PbSiGe2 in Pmm2, #25 / LAK / average DOS within approximately ±0.2 eV of the Fermi level 0.041 states/eV per atom
CaZrO3 in Amm2 / r²SCAN / frequency of the lowest Γ-point optical mode (negative values denote imaginary frequencies) -90.00 1/cm / onset energy of strong light absorption (abs. coeff. 10/μm) 5.192 eV / reflectance (589 nm) 11.99 % / n(589 nm) 2.059 / k (589 nm) 0.000 / n(193 nm) 2.791 [experiment: CaZrO3 (orthorhombic perovskite, Pnma): refractive index 2.06 (at 589 nm, greatest principal value)]
Ta2Co2AlAs in Pmn21 / MACE-MPA-0 (machine-learned potential) / V/N 16 A^3/atom
CaVCrB6 in Imm2, #44, +1.6% biaxial strain in the (001) plane / vdW-DF3-opt1 / average DOS within approximately ±0.2 eV of the Fermi level 0.414 states/eV per atom